Calculated properties

MgNiSi (space group P4/nmm, No. 129), (100)-oriented surface, film thickness 3.8 Å | MVS | density of states within about 0.2 eV of the Fermi level: 0.579 states/eV per atom
MnFe2Si (space group Fm-3m), Be substituting for Mn, 1 in 8 | DFT-PBEsol | density of states within about 0.4 eV of the Fermi level: 0.711 states/eV per atom | spin polarisation near the Fermi level: 76.70 % | net spin moment of the cell: 19 μB | largest spin moment on one atom: 2.441 μB
MgBe₂P₂ (space group P3̄m1, No. 164), (112̄0)-oriented surface, film thickness 5.4 Å | HSEsol | calculated smallest direct gap: 1.562 eV
Sr5V4O15 (space group P-3m1) | DFT-PBEsol | hole mass (harmonic mean over directions): 1.645 m_e
Sr₂MnO₃Cl (space group P4/nmm, No. 129), (100)-oriented surface, film thickness 5.8 Å | DFT (LDA) | electron affinity: 3.2 eV
Sc2Hf2Co3 (space group R-3m), Nb substituting for Sc, 1 in 8 | r2SCAN+SOC | substitution energy: 0.8 eV
Pt₆Ni₅Zn (space group Immm, No. 71) | DFT-PBEsol | net moment: 0.4 μB per atom
Pd4SiP (space group Fddd) | LAK | density of states within about 0.4 eV of the Fermi level: 0.523 states/eV per atom
Hf₃Te₂ (space group I4/mmm, No. 139), substitutional B on the Te site (BTe), dopant: B, 10% | r2SCAN+rVV10 | density of states within about 0.4 eV of the Fermi level: 0.513 states/eV per atom
Mg₂CdZnTe₄ (space group R3m, No. 160), neutral Te vacancy (VTe) (next to 1 Cd and 3 Zn), 32-atom supercell | ωB97X | calculated widest gap near the Fermi level: 5.970 eV | calculated gap between filled and empty levels: 5.970 eV
ordered MgIn₀.₈Al₀.₂ (space group P4/mmm, No. 123), (110)-oriented surface, film thickness 9.0 Å | DFT-PBEsol | surface energy: 0.7 J/m²
Ag₂Al₅ (space group I4/mmm, No. 139), neutral N interstitial defect (Nᵢ), 35-atom supercell | DFT-PBEsol | density of states within about 0.4 eV of the Fermi level: 0.349 states/eV per atom